With r2SCAN-D4 (PySCF, basis: jun-cc-pV(Q+d)Z), we obtain for F3Si-OCF3 a ΔE for the reaction with one F atom of -1.378 eV.
With MP2 (PySCF), we obtain for molecular F2(HO)Si-OH a ΔE for the reaction with one F atom of -1.100 eV.
With ωB97M-V (PySCF, basis: jul-cc-pV(5+d)Z), we obtain for H2FSi-OH a ΔE for the reaction with one F atom of -1.152 eV.
With ωB97M-V (PySCF), we obtain for H2(H3C)Si-OSiH3 a ΔE for the reaction with one F atom of -0.960 eV.